| Formula | Symmetry | Method | Density [g cm⁻³] | Decomposition energy ΔEd (compound minus competing phases) [meV per atom] | Total DOS at the Fermi energy [per eV per atom] |
|---|---|---|---|---|---|
| Li2Sr2N (lithium strontium nitride) | R-3m | vdW-DF3-opt2 | 2.51 | 65 | 0.36 |